Calculated properties

orthorhombic iron oxyhydroxide in Fdd2; r²SCAN; average altermagnetic (AM) splitting of opposite-spin bands: 0.109 eV; energy of the lowest non-altermagnetic order relative to the lowest altermagnetic order: 80.5 meV per magnetic atom
MnCl2 in Pnnm; r2SCAN+U; average altermagnetic (AM) splitting of opposite-spin bands: 0.091 eV; energy of the lowest non-altermagnetic order relative to the lowest altermagnetic order: 13.1 meV per magnetic atom
triclinic AlNa2NiO4 in P-1; r2SCAN+U; average altermagnetic (AM) splitting of opposite-spin bands: 0.000 eV; maximal altermagnetic spin-splitting energy: 0.00 eV; transport spin polarization for the optimal current direction: 0.0 %
hexagonal AuCrS2 in P6_3/mmc; r²SCAN; average altermagnetic (AM) splitting of opposite-spin bands: 0.014 eV; energy of the lowest non-altermagnetic order relative to the lowest altermagnetic order: 3.7 meV per magnetic atom